First-principles data

compound; symmetry; system; method; remark; result; measured
SnTeO5; Amm2; -; SevenNet-l3i5 (machine-learned potential); -; wavenumber of the lowest-lying optical phonon at the Brillouin zone centre (negative if imaginary) 37.38 cm-1; -
PdPt5; P-6m2; -; LDA; -; density of states N(E) averaged over approximately E_F ± 0.2 eV 1.827 states/eV per atom; -
Al4Sb3As; P-43m; -; MACE-MPA-0+D3(BJ) (machine-learned potential); -; "Vickers hardness H_V from an empirical formula 4.116 GPa; polycrystalline longitudinal sound velocity 4.895 km s⁻¹; isotropic aggregate V_S 2.551 km s⁻¹; elastic-constant Debye temperature T_D 282.7 K"; -
zinc-blende CdS; F-43m; -; PBE0@PBE; -; calculated E_g^dir 2.760 eV; band gap = 2.42 eV (sphalerite, 298 K)
Ti2AlC MAX phase; P63/mmc; -; LDA; doubtful: it includes the strain energy of another functional's geometry; ΔH_f -0.77 eV per atom; -
La2Ag4CdGa; R-3m; -; PBEsol; -; density of states N(E) averaged over approximately E_F ± 0.2 eV 0.538 states/eV per atom; -
Ba2ZrSnO6; P4/mmm; -; PBE; -; wavenumber of the lowest-lying optical phonon at the Brillouin zone centre (negative if imaginary) 83.58 cm-1; -
SrAu5; P6/mmm; +0.75% strain applied along the [0001] axis; LDA; without LO-TO splitting; highest optical phonon frequency at Γ 208 cm-1; -
HfZrO4; P-4m2; -; SevenNet-0 (machine-learned potential); -; ΔH_f -3.43 eV per atom; -
WMoCo6; P-6m2; +2% uniaxial strain along [0001]; PBE; -; atomic volume 11.6 Å³ per atom; -
GeSiO4; P2; -; PBE; -; "mass per unit volume 3.299 g/cm³; mean nearest-neighbour distance 1.669 angstrom; lattice parameter a 5.610 angstrom; unit-cell edge length b 5.042 angstrom; unit cell dimension c 8.792 angstrom; conventional unit cell angle β 90.08 °"; -
FeCoPdNi; Pmmm; -1.5% equibiaxial strain in (100); PBEsol; -; "density of states N(E) averaged over approximately E_F ± 0.2 eV 0.760 states/eV per atom; spin polarization near the Fermi level -59.69 %; highest spin moment of any atom 2.843 μB; elastic strain energy 4.896 meV atom⁻¹; mean in-plane stress (negative in compression) -4.360 GPa"; -
Mg3Cd4HgSe8; Pm; +1% biaxial strain in the (010) plane; LDA; -; electron band mass 0.09 m_0; -
chalcopyrite CdSiAs2; I-42d; -; PBEsol; -; "lattice parameter a 5.875 angstrom; unit cell dimension c 10.96 angstrom; mass per unit volume 5.096 g/cm³; mean nearest-neighbour distance 2.430 angstrom"; a = 5.884, c = 10.882 Å (chalcopyrite, 298 K), density = 5.12 g/cm³ (chalcopyrite, X-ray density, X-ray diffraction)
GeSSe; -; 2D slab, uniaxial strain of -2.4% in the sheet plane, transverse to the shortest primitive vector; r²SCAN; doubtful; electron affinity 5.69 eV; -
CoPt3Si8; R-3m; -; PET-OMat-S (machine-learned potential); -; ΔH_f -0.43 eV per atom; -
KMgP; P4/nmm; -3% equibiaxial strain in (110); GW (G0W0@PBE); -; calculated energy gap 2.97 eV; -
WMoO4; P-6m2; -; r2SCAN+rVV10; -; "hole effective mass (harmonic mean over directions) 0.502 m_0; G_H 65.37 GPa; Young's modulus E in the Hill approximation 165.3 GPa; elastic modulus C11 544.5 GPa; elastic modulus C12 191.6 GPa"; -
HfSSe; C2/m; -; PBE+D3(BJ); -; atomic volume 23.0 Å³ per atom; -
InSc3O6; R-3; -; MACE-MPA-0 (machine-learned potential); without LO-TO splitting; highest optical phonon frequency at Γ 667 cm-1; -
TaWSe4; P-6m2; +3% biaxial strain in the (0001) plane; rev-vdW-DF2; -; "density of states N(E) averaged over approximately E_F ± 0.2 eV 0.446 states/eV per atom; elastic strain energy 23.59 meV atom⁻¹; mean in-plane stress (negative in compression) 5.762 GPa"; -
InAlNSb; R3m; -; PET-OMat-S (machine-learned potential); -; wavenumber of the lowest-lying optical phonon at the Brillouin zone centre (negative if imaginary) 68.36 cm-1; -
TaTe2; -; 2D slab; PBE; -; wavenumber of the lowest-lying optical phonon at the Brillouin zone centre (negative if imaginary) 104.3 cm-1; -
PbHgTe2; P4/mmm; -; PBEsol; -; K_0 47 GPa; -